Simulation summary

SnBiSbTe₄, neutral point defect Bi_Sb in a sheet, 28-atom cell, from the pure elements by DFT-PBEsol (remark: doubtful: it includes the strain energy of another functional's geometry) => energy of formation -0.29 eV
HfMoCN (No. 156), neutral point defect V_Hf, 36-atom cell, from the pure elements by DFT-PBEsol => energy of formation 3.05 eV
Pb2STe (R-3m), neutral Te-on-Pb antisite, 28-atom cell, from the pure elements by DFT-PBEsol => energy of formation 1.87 eV
body-centered cubic elemental lithium, neutral point defect Liᵢ, 54-atom cell, from the pure elements by MEAM (force field) (remark: doubtful) => energy of formation 0.68 eV
fcc titanium, neutral point defect Bᵢ, 27-atom cell, from the pure elements by DFT-PBEsol => energy of formation -0.47 eV
SrAuSi3 (I4mm), neutral Si vacancy (5-fold site), under +0.75% of biaxial strain in the (001) plane (on the ordered crystal's own axes), 25-atom cell, from the pure elements by PET-OMat-S (machine-learned potential) => energy of formation 1.21 eV
Sn₂Mo₂S₇Se (No. 6), neutral point defect Se_Mo (next to 6 S), 24-atom cell, from the pure elements by PET-OMAD-S (machine-learned potential) (remark: doubtful: it includes the strain energy of another functional's geometry) => energy of formation 3.14 eV
Heusler TiRu₂Al, neutral point defect Ti_Ru, 32-atom cell, from the pure elements by rev-vdW-DF2 (remark: doubtful: it includes the strain energy of another functional's geometry) => energy of formation 0.60 eV